formula & space group & method & remark & E$_{mix}$ (ref. BaIrO$_2$ and BaIrS$_2$, both Cmcm) [meV per atom] \\
\hline
Ba$_2$Ir$_2$S$_3$O & Pm, #6 & MACE-MPA-0 (machine-learned potential) & doubtful: the cell and its end members may not have kept one structure & 36.24 \\